* Pb2Hg3SeTe4 (space group Immm, orthorhombic): SevenNet-0 (machine-learned potential) formation energy -0.20 eV atom⁻¹
* In2Ga2PSb3 (space group R-3m, rhombohedral): DFT (LDA) formation energy 0.00 eV atom⁻¹
* K4NiPdTe4 (space group C2/m, monoclinic): MACE-MPA-0 (machine-learned potential) formation energy -0.76 eV atom⁻¹
* SiSSe (space group Ima2, orthorhombic): RPA@r²SCAN formation energy -0.68 eV atom⁻¹
* Sr4Hf3TiO11 (space group Pm): DFT-r2SCAN formation energy -3.42 eV atom⁻¹
* VW3S7Te (space group P3m1, trigonal): rVV10 formation energy -0.77 eV atom⁻¹
* MgCuZn2O4 (space group I-42m, tetragonal): DFT-PBEsol formation energy -1.44 eV atom⁻¹
* Co2Pt2PdMn2Ni (space group C2/m): DFT-r2SCAN formation energy -0.30 eV atom⁻¹